Calculated properties

compound, symmetry, case, theory, remark, ¹⁹F hyperfine A-tensor eigenvalue with the smallest absolute value [MHz], ¹⁹F hyperfine A-tensor eigenvalue with the second-largest absolute value [MHz], principal value of A(¹⁹F) with the largest magnitude [MHz], core-electron contribution A1c to the ¹⁹F Fermi contact term [MHz]
HfSiO4, I41/amd, "F-La pair (F_O–La_Hf), charge -1, spin 1/2, about Cs symmetry, nucleus: F with 1 Si at 1.85 Å, 1 Hf at 2.37 Å and 1 La at 2.42 Å, part of the defect, 1.85 Å from the atom with the most spin", HSE06, this charge is never the stable one; in a test radical the isotropic part was over 25% off the all-electron value, -1.66, -5.92, -6.73, 0.53
4H-SiC, -, "F-Sc pair (F_C–Sc_Si), 4H polytype, charge -1, spin 1/2, on the hexagonal site of Si and the quasi-cubic site of C, about Cs symmetry, nucleus: F with 1 Si at 1.61 Å and 1 Sc at 2.02 Å, part of the defect, 2.02 Å from the atom with the most spin", HSE06, in a test radical the isotropic part was over 25% off the all-electron value, 4.69, -12.4, 155, -38.8
m-HfO2, -, "F-Sn pair (F_O–Sn_Hf), charge 0, spin 1/2, on the O site with 3 Hf at a mean 2.08 Å, about C1 symmetry, nucleus: F with 2 Hf at 2.08 to 2.21 Å and 1 Sn at 2.34 Å, part of the defect, 2.34 Å from the atom with the most spin", HSE06, this charge is never the stable one; in a test radical the isotropic part was over 25% off the all-electron value, 464, 468, 636, -28.9